formula; space group; case; theory; remark; highest zone-center phonon [cm⁻¹]
RhVNb₂; P4/mmm; -; LDA; without LO-TO splitting; 275
SnBePbTe₃; Imm2; -; MACE-MPA-0 (machine-learned potential); without LO-TO splitting; 364
Ba4SeTe3; Pmmm; -0.8% biaxial strain in the (001) plane; GGA-PBEsol; without LO-TO splitting; 121
Sn₂Au₂Sr; P2₁/m; -; PET-OMat-S (machine-learned potential); without LO-TO splitting; 153
HgLiRbTe₂; I4̄m2; -; GGA-PBEsol; without LO-TO splitting; 270
SnIrSe₄; C2/m; (100)-plane biaxial strain: +1.6%, cell clamped out of plane; rVV10; without LO-TO splitting; 195
InBa₂PO₆; Fm3̄m; +1.5% (001) biaxial strain; GGA-PBEsol; without LO-TO splitting; 722
ScGaSrS₄; P4/nbm; -; r²SCAN; without LO-TO splitting; 422
Cd₇S₂Te₅; R3m; -; r²SCAN; without LO-TO splitting; 279
In2Al3P4Sb; R3m; +1% biaxial strain in the (11-20) plane; GGA-PBEsol; without LO-TO splitting; 430
AlAuYLi; F4̄3m; -; PET-OMat-S (machine-learned potential); without LO-TO splitting; 326
L12 FePt3; Pm-3m; +1.6% biaxial strain in the (001) plane, other dimensions held; PET-OMat-S (machine-learned potential); "not the ground state; without LO-TO splitting"; 166
Ga₄CuPd; P4/mmm; -; GGA-PBEsol; without LO-TO splitting; 219
Al5N3O3; Pmm2; -; GGA-PBEsol; without LO-TO splitting; 998
CuNa₂SiS₂Se₂; Fmm2; -; HSE; without LO-TO splitting; 534
Pd2RhAl; P4/mmm; -; r²SCAN; without LO-TO splitting; 250
NbInPb; Cmcm; -; r²SCAN; without LO-TO splitting; 188
AgIn₂Sc₃Se₈; R3m; -; GGA-PBEsol; without LO-TO splitting; 285
Al₆PdCa; P4/mmm; -2.4% (001) biaxial strain; r²SCAN; without LO-TO splitting; 399
SnNi₃N; Pm3̄m; (111)-plane biaxial strain: +3%, cell clamped out of plane; r²SCAN; without LO-TO splitting; 436
AgInGa4S4Se4; P-42m; -; HSE; without LO-TO splitting; 356
beta-tungstia; Pbcn; uniaxially strained by -1% along [100]; GGA-PBEsol; without LO-TO splitting; 1063
SnB₂O₃F₂; P31m; -; r2SCAN+rVV10; without LO-TO splitting; 1021
Zn₄CaSeTe₄; Imm2; -; r²SCAN; without LO-TO splitting; 253